First-principles data

gaseous CoH2F, name: fluorodihydridocobalt by binary-encounter-Bethe (BEB) theory on Hartree-Fock orbitals with an ωB97M-V threshold (remark: not checked against measurements; its ionization threshold is unsure; Hartree-Fock's electronic state may differ from DFT's; a ground state's spin is unsure; a species has a lower, rearranged form) => total ionisation cross section σ_ion for 12 eV electrons 0.119 Å², total ionisation cross section σ_ion for 15 eV electrons 0.406 Å², total ionisation cross section σ_ion for 20 eV electrons 1.33 Å², total ionisation cross section σ_ion for 30 eV electrons 2.85 Å², total ionisation cross section σ_ion for 50 eV electrons 4.30 Å², total ionisation cross section σ_ion for 70 eV electrons 4.85 Å²
gaseous ZrCl3(OCH2CF3), name: trichloro(2,2,2-trifluoroethoxo)zirconium by binary-encounter-Bethe (BEB) theory on Hartree-Fock orbitals with an ωB97M-V threshold (remark: not checked against measurements; Hartree-Fock's electronic state may differ from DFT's) => total ionisation cross section σ_ion for 12 eV electrons 0.0336 Å², total ionisation cross section σ_ion for 15 eV electrons 1.18 Å², total ionisation cross section σ_ion for 20 eV electrons 4.89 Å², total ionisation cross section σ_ion for 30 eV electrons 11.0 Å², total ionisation cross section σ_ion for 50 eV electrons 16.9 Å², total ionisation cross section σ_ion for 70 eV electrons 18.8 Å²
gaseous AsOBr2, name: dibromooxoarsenic by binary-encounter-Bethe (BEB) theory on Hartree-Fock orbitals with an ωB97M-V threshold (remark: not checked against measurements; its ionization threshold is unsure) => total ionisation cross section σ_ion for 12 eV electrons 0.256 Å², total ionisation cross section σ_ion for 15 eV electrons 1.84 Å², total ionisation cross section σ_ion for 20 eV electrons 4.68 Å², total ionisation cross section σ_ion for 30 eV electrons 8.37 Å², total ionisation cross section σ_ion for 50 eV electrons 11.2 Å², total ionisation cross section σ_ion for 70 eV electrons 11.6 Å²
gaseous TaHCl4, name: tetrachlorohydridotantalum by binary-encounter-Bethe (BEB) theory on Hartree-Fock orbitals with an ωB97M-V threshold (remark: not checked against measurements; Hartree-Fock's electronic state may differ from DFT's) => total ionisation cross section σ_ion for 12 eV electrons 0.142 Å², total ionisation cross section σ_ion for 15 eV electrons 1.29 Å², total ionisation cross section σ_ion for 20 eV electrons 5.36 Å², total ionisation cross section σ_ion for 30 eV electrons 10.7 Å², total ionisation cross section σ_ion for 50 eV electrons 15.0 Å², total ionisation cross section σ_ion for 70 eV electrons 15.8 Å²
gaseous AsCl2Br, name: bromodichloroarsine by binary-encounter-Bethe (BEB) theory on Hartree-Fock orbitals with an ωB97M-V threshold (remark: not checked against measurements) => total ionisation cross section σ_ion for 12 eV electrons 0.273 Å², total ionisation cross section σ_ion for 15 eV electrons 1.87 Å², total ionisation cross section σ_ion for 20 eV electrons 5.29 Å², total ionisation cross section σ_ion for 30 eV electrons 9.56 Å², total ionisation cross section σ_ion for 50 eV electrons 12.8 Å², total ionisation cross section σ_ion for 70 eV electrons 13.2 Å²
gaseous NbBr5, name: niobium pentabromide by binary-encounter-Bethe (BEB) theory on Hartree-Fock orbitals with an ωB97M-V threshold (remark: not checked against measurements; Hartree-Fock's electronic state may differ from DFT's) => total ionisation cross section σ_ion for 12 eV electrons 0.880 Å², total ionisation cross section σ_ion for 15 eV electrons 4.03 Å², total ionisation cross section σ_ion for 20 eV electrons 10.2 Å², total ionisation cross section σ_ion for 30 eV electrons 17.3 Å², total ionisation cross section σ_ion for 50 eV electrons 22.2 Å², total ionisation cross section σ_ion for 70 eV electrons 22.7 Å²
gaseous LaCl3(AsH3), name: (arsine)trichlorolanthanum by binary-encounter-Bethe (BEB) theory on Hartree-Fock orbitals with an ωB97M-V threshold (remark: not checked against measurements; Hartree-Fock's electronic state may differ from DFT's) => total ionisation cross section σ_ion for 12 eV electrons 0.239 Å², total ionisation cross section σ_ion for 15 eV electrons 3.06 Å², total ionisation cross section σ_ion for 20 eV electrons 8.03 Å², total ionisation cross section σ_ion for 30 eV electrons 13.9 Å², total ionisation cross section σ_ion for 50 eV electrons 18.4 Å², total ionisation cross section σ_ion for 70 eV electrons 19.1 Å²
gaseous CH2=C=CH2, name: allene by binary-encounter-Bethe (BEB) theory on Hartree-Fock orbitals with an ωB97M-V threshold (remark: not checked against measurements) => total ionisation cross section σ_ion for 12 eV electrons 0.543 Å², total ionisation cross section σ_ion for 15 eV electrons 1.34 Å², total ionisation cross section σ_ion for 20 eV electrons 2.71 Å², total ionisation cross section σ_ion for 30 eV electrons 4.92 Å², total ionisation cross section σ_ion for 50 eV electrons 6.75 Å², total ionisation cross section σ_ion for 70 eV electrons 7.10 Å²
gaseous SnH3Br, name: bromotrihydridotin by binary-encounter-Bethe (BEB) theory on Hartree-Fock orbitals with an ωB97M-V threshold (remark: not checked against measurements) => total ionisation cross section σ_ion for 12 eV electrons 0.553 Å², total ionisation cross section σ_ion for 15 eV electrons 2.15 Å², total ionisation cross section σ_ion for 20 eV electrons 4.69 Å², total ionisation cross section σ_ion for 30 eV electrons 7.67 Å², total ionisation cross section σ_ion for 50 eV electrons 9.39 Å², total ionisation cross section σ_ion for 70 eV electrons 9.33 Å²
gaseous Mg(NCO)2, name: bis(isocyanato)magnesium by binary-encounter-Bethe (BEB) theory on Hartree-Fock orbitals with an ωB97M-V threshold (remark: not checked against measurements) => total ionisation cross section σ_ion for 12 eV electrons 0.423 Å², total ionisation cross section σ_ion for 15 eV electrons 1.46 Å², total ionisation cross section σ_ion for 20 eV electrons 3.30 Å², total ionisation cross section σ_ion for 30 eV electrons 6.67 Å², total ionisation cross section σ_ion for 50 eV electrons 9.75 Å², total ionisation cross section σ_ion for 70 eV electrons 10.7 Å²
gaseous c-C5F8, name: octafluorocyclopentene by binary-encounter-Bethe (BEB) theory on Hartree-Fock orbitals with an ωB97M-V threshold (remark: not checked against measurements) => total ionisation cross section σ_ion for 12 eV electrons 0.0388 Å², total ionisation cross section σ_ion for 15 eV electrons 0.269 Å², total ionisation cross section σ_ion for 20 eV electrons 1.02 Å², total ionisation cross section σ_ion for 30 eV electrons 4.65 Å², total ionisation cross section σ_ion for 50 eV electrons 9.68 Å², total ionisation cross section σ_ion for 70 eV electrons 12.1 Å²
gaseous GaH2(OH), name: dihydrido(hydroxo)gallium by binary-encounter-Bethe (BEB) theory on Hartree-Fock orbitals with an ωB97M-V threshold (remark: not checked against measurements) => total ionisation cross section σ_ion for 12 eV electrons 0.0856 Å², total ionisation cross section σ_ion for 15 eV electrons 0.611 Å², total ionisation cross section σ_ion for 20 eV electrons 1.77 Å², total ionisation cross section σ_ion for 30 eV electrons 3.45 Å², total ionisation cross section σ_ion for 50 eV electrons 4.92 Å², total ionisation cross section σ_ion for 70 eV electrons 5.35 Å²
gaseous P(CF3)3, name: tris(trifluoromethyl)phosphine by binary-encounter-Bethe (BEB) theory on Hartree-Fock orbitals with an ωB97M-V threshold (remark: not checked against measurements) => total ionisation cross section σ_ion for 12 eV electrons 0.0428 Å², total ionisation cross section σ_ion for 15 eV electrons 0.346 Å², total ionisation cross section σ_ion for 20 eV electrons 1.24 Å², total ionisation cross section σ_ion for 30 eV electrons 5.17 Å², total ionisation cross section σ_ion for 50 eV electrons 10.4 Å², total ionisation cross section σ_ion for 70 eV electrons 12.9 Å²
gaseous GeHMeCl2, name: dichloro(methyl)germane by binary-encounter-Bethe (BEB) theory on Hartree-Fock orbitals with an ωB97M-V threshold (remark: not checked against measurements) => total ionisation cross section σ_ion for 12 eV electrons 0.113 Å², total ionisation cross section σ_ion for 15 eV electrons 1.32 Å², total ionisation cross section σ_ion for 20 eV electrons 4.34 Å², total ionisation cross section σ_ion for 30 eV electrons 8.51 Å², total ionisation cross section σ_ion for 50 eV electrons 11.8 Å², total ionisation cross section σ_ion for 70 eV electrons 12.3 Å²
gaseous SeO2F, name: fluorodioxoselenium by binary-encounter-Bethe (BEB) theory on Hartree-Fock orbitals with an ωB97M-V threshold (remark: not checked against measurements; its ionization threshold is unsure) => total ionisation cross section σ_ion for 12 eV electrons 0.00139 Å², total ionisation cross section σ_ion for 15 eV electrons 0.180 Å², total ionisation cross section σ_ion for 20 eV electrons 0.962 Å², total ionisation cross section σ_ion for 30 eV electrons 2.86 Å², total ionisation cross section σ_ion for 50 eV electrons 4.93 Å², total ionisation cross section σ_ion for 70 eV electrons 5.75 Å²
gaseous NHEt, name: ethylaminyl radical by binary-encounter-Bethe (BEB) theory on Hartree-Fock orbitals with an ωB97M-V threshold (remark: not checked against measurements; its ionization threshold is unsure) => total ionisation cross section σ_ion for 12 eV electrons 0.103 Å², total ionisation cross section σ_ion for 15 eV electrons 0.603 Å², total ionisation cross section σ_ion for 20 eV electrons 2.14 Å², total ionisation cross section σ_ion for 30 eV electrons 4.62 Å², total ionisation cross section σ_ion for 50 eV electrons 6.85 Å², total ionisation cross section σ_ion for 70 eV electrons 7.42 Å²
gaseous AlBr3(C2H4), name: tribromo(ethylene)aluminium by binary-encounter-Bethe (BEB) theory on Hartree-Fock orbitals with an ωB97M-V threshold (remark: not checked against measurements) => total ionisation cross section σ_ion for 12 eV electrons 0.634 Å², total ionisation cross section σ_ion for 15 eV electrons 3.50 Å², total ionisation cross section σ_ion for 20 eV electrons 8.29 Å², total ionisation cross section σ_ion for 30 eV electrons 14.3 Å², total ionisation cross section σ_ion for 50 eV electrons 18.6 Å², total ionisation cross section σ_ion for 70 eV electrons 19.0 Å²
gaseous RuOF3, name: trifluorooxoruthenium by binary-encounter-Bethe (BEB) theory on Hartree-Fock orbitals with an ωB97M-V threshold (remark: not checked against measurements; Hartree-Fock's electronic state may differ from DFT's) => total ionisation cross section σ_ion for 12 eV electrons 0.0114 Å², total ionisation cross section σ_ion for 15 eV electrons 0.0874 Å², total ionisation cross section σ_ion for 20 eV electrons 0.730 Å², total ionisation cross section σ_ion for 30 eV electrons 3.05 Å², total ionisation cross section σ_ion for 50 eV electrons 5.69 Å², total ionisation cross section σ_ion for 70 eV electrons 6.86 Å²
gaseous BCl(OH2), name: aquachloroboron by binary-encounter-Bethe (BEB) theory on Hartree-Fock orbitals with an ωB97M-V threshold (remark: not checked against measurements) => total ionisation cross section σ_ion for 12 eV electrons 0.199 Å², total ionisation cross section σ_ion for 15 eV electrons 0.715 Å², total ionisation cross section σ_ion for 20 eV electrons 2.26 Å², total ionisation cross section σ_ion for 30 eV electrons 4.62 Å², total ionisation cross section σ_ion for 50 eV electrons 6.58 Å², total ionisation cross section σ_ion for 70 eV electrons 7.06 Å²
gaseous AlF3(py), name: trifluoro(pyridine)aluminium by binary-encounter-Bethe (BEB) theory on Hartree-Fock orbitals with an ωB97M-V threshold (remark: not checked against measurements) => total ionisation cross section σ_ion for 12 eV electrons 0.114 Å², total ionisation cross section σ_ion for 15 eV electrons 0.717 Å², total ionisation cross section σ_ion for 20 eV electrons 2.94 Å², total ionisation cross section σ_ion for 30 eV electrons 7.78 Å², total ionisation cross section σ_ion for 50 eV electrons 12.8 Å², total ionisation cross section σ_ion for 70 eV electrons 14.6 Å²
gaseous SiClBr3, name: tribromochlorosilane by binary-encounter-Bethe (BEB) theory on Hartree-Fock orbitals with an ωB97M-V threshold (remark: not checked against measurements) => total ionisation cross section σ_ion for 12 eV electrons 0.222 Å², total ionisation cross section σ_ion for 15 eV electrons 2.33 Å², total ionisation cross section σ_ion for 20 eV electrons 6.66 Å², total ionisation cross section σ_ion for 30 eV electrons 12.1 Å², total ionisation cross section σ_ion for 50 eV electrons 16.0 Å², total ionisation cross section σ_ion for 70 eV electrons 16.5 Å²
gaseous [LiCl]2, name: lithium chloride dimer by binary-encounter-Bethe (BEB) theory on Hartree-Fock orbitals with an ωB97M-V threshold (remark: not checked against measurements) => total ionisation cross section σ_ion for 12 eV electrons 0.273 Å², total ionisation cross section σ_ion for 15 eV electrons 2.18 Å², total ionisation cross section σ_ion for 20 eV electrons 4.86 Å², total ionisation cross section σ_ion for 30 eV electrons 7.82 Å², total ionisation cross section σ_ion for 50 eV electrons 9.79 Å², total ionisation cross section σ_ion for 70 eV electrons 9.88 Å²
gaseous TMDSO, name: 1,1,3,3-tetramethyldisiloxane by binary-encounter-Bethe (BEB) theory on Hartree-Fock orbitals with an ωB97M-V threshold (remark: not checked against measurements) => total ionisation cross section σ_ion for 12 eV electrons 0.266 Å², total ionisation cross section σ_ion for 15 eV electrons 1.62 Å², total ionisation cross section σ_ion for 20 eV electrons 6.09 Å², total ionisation cross section σ_ion for 30 eV electrons 12.7 Å², total ionisation cross section σ_ion for 50 eV electrons 18.1 Å², total ionisation cross section σ_ion for 70 eV electrons 19.2 Å²
gaseous SnO2, name: tin dioxide by binary-encounter-Bethe (BEB) theory on Hartree-Fock orbitals with an ωB97M-V threshold (remark: not checked against measurements) => total ionisation cross section σ_ion for 12 eV electrons 0.137 Å², total ionisation cross section σ_ion for 15 eV electrons 0.832 Å², total ionisation cross section σ_ion for 20 eV electrons 2.31 Å², total ionisation cross section σ_ion for 30 eV electrons 4.31 Å², total ionisation cross section σ_ion for 50 eV electrons 6.01 Å², total ionisation cross section σ_ion for 70 eV electrons 6.49 Å²